DFT results

At the PBEsol+SOC level, B27 TiSi (remark: doubtful: the average over energy may be far from the value at the Fermi level itself, and can even change the other way) shows a density of states N(E) averaged over approximately E_F ± 0.4 eV of 0.400 states/eV per atom.

At the r2SCAN level, Ni5Cu3Al4 (P3m1) (at 15 GPa) shows a density of states N(E) averaged over approximately E_F ± 0.4 eV of 0.437 states/eV per atom.

According to r2SCAN, ordered Ge0.5Sn0.5Se2 (Imma, no. 74) (remark: doubtful) has a density of states N(E) averaged over approximately E_F ± 0.4 eV of 0.154 states/eV per atom.

According to rSCAN, Fe (I4/mmm) has a density of states N(E) averaged over approximately E_F ± 0.4 eV of 1.145 states/eV per atom and a largest local spin magnetic moment μ_spin of 2.242 μB. As measured, Fe (γ, Fm-3m) has an ordered moment of 0.7 μB (for Fe, neutron diffraction).

According to PBEsol, LiSr2Ge3 (Pnnm) (-1% uniaxial strain along [010]) has a density of states N(E) averaged over approximately E_F ± 0.4 eV of 0.251 states/eV per atom, a ΔE vs. the undeformed cell of 0.603 meV atom⁻¹ and a uniaxial stress σ (positive in tension) of -0.800 GPa.

At the PBE level, Hf5NbN6 (P-3m1, no. 164) (biaxial ε_∥ = +1%, (0001) plane) shows a density of states N(E) averaged over approximately E_F ± 0.4 eV of 0.329 states/eV per atom, a ΔE vs. the undeformed cell of 3.257 meV atom⁻¹ and a mean biaxial stress (tension positive) of 4.593 GPa.

According to rSCAN, ordered Si3.5Ge0.5C3 (R3m, no. 160) (under 8 GPa) has a density of states N(E) averaged over approximately E_F ± 0.4 eV of 0.096 states/eV per atom.

At the PBEsol level, Co3Ni2Si10 (R-3m, no. 166) (biaxial ε_∥ = -1.5%, (11-20) plane) shows a density of states N(E) averaged over approximately E_F ± 0.4 eV of 0.203 states/eV per atom.